Calculated properties

formula & theory & remark & ΔG$_{ads}$ (harmonic approximation, 200 °C, 10 Pa) [eV] & ΔG$_{ads}$ (harmonic approximation, 300 °C, 10 Pa) [eV] & ΔG$_{ads}$ (harmonic approximation, 400 °C, 10 Pa) [eV] \\
\hline
cyclopentadiene (C5H6) on the mixed Ni/Si termination of NiSi(111) & optB88-vdW//rev-vdW-DF2 & the same calculation in rev-vdW-DF2 missed its lab check on binding energies & -0.42 & -0.12 & 0.18 \\
HI(ads) on Al$_{3}$Sc(111) with Al/Sc termination & r2SCAN+rVV10//rev-vdW-DF2 & the same calculation in rev-vdW-DF2 missed its lab check on binding energies & 0.52 & 0.73 & 0.94 \\
ring fragment cyclo[CH(SiCl$_{3}$)CHCHCHCH] adsorbed on the Si-terminated Mo$_{3}$Si(110) facet & rev-vdW-DF2 & this method missed its lab check on binding energies & 0.59 & 0.88 & 1.17 \\
CH$_{3}$ adsorbed on the Ru(0001) surface & RPBE//rev-vdW-DF2 & the same calculation in rev-vdW-DF2 missed its lab check on binding energies & -0.57 & -0.32 & -0.08 \\
Al(C$_{2}$H$_{5}$)$_{2}$Cl adsorbed on the Al-terminated θ-CuAl$_{2}$(001) surface & r2SCAN+rVV10//rev-vdW-DF2 & the same calculation in rev-vdW-DF2 missed its lab check on binding energies & -0.26 & 0.01 & 0.28 \\
AlFI$_{2}$(ads) on NiAl(110) with Al/Ni termination & RPBE//rev-vdW-DF2 & the same calculation in rev-vdW-DF2 missed its lab check on binding energies; a bond is so stretched that an adsorbate may be little more than its pieces; some starts fell apart, so it may be short-lived & 0.32 & 0.60 & 0.87 \\
Al(CH3)Cl2 adsorbed on Mo(111) & r2SCAN+rVV10//rev-vdW-DF2 & the same calculation in rev-vdW-DF2 missed its lab check on binding energies & -2.65 & -2.37 & -2.09 \\
CH$_{3}$NHCHCH$_{2}$ adsorbed on the Co(0001) surface & rev-vdW-DF2 & this method missed its lab check on binding energies & -0.14 & 0.15 & 0.44 \\
RuF3 surface species on a RuAl(100) slab with aluminum termination & r2SCAN+rVV10//rev-vdW-DF2 & the same calculation in rev-vdW-DF2 missed its lab check on binding energies; some starts fell apart, so it may be short-lived & -4.78 & -4.47 & -4.17 \\
MoO$_{2}$Cl/Mo$_{5}$Si$_{3}$(110) (Si-terminated) & r2SCAN+rVV10//rev-vdW-DF2 & the same calculation in rev-vdW-DF2 missed its lab check on binding energies & -2.82 & -2.51 & -2.20 \\
[AlF(CH$_{3}$CH(CH$_{2}$)CH$_{3}$)2] adsorbed on Al$_{3}$Ta(110) terminated by a layer of Al atoms & r2SCAN+rVV10//rev-vdW-DF2 & the same calculation in rev-vdW-DF2 missed its lab check on binding energies & -0.67 & -0.36 & -0.05 \\
N$_{2}$H$_{4}$ adsorbed on the Cu(111) surface & optB88-vdW//rev-vdW-DF2 & the same calculation in rev-vdW-DF2 missed its lab check on binding energies & 0.33 & 0.56 & 0.78 \\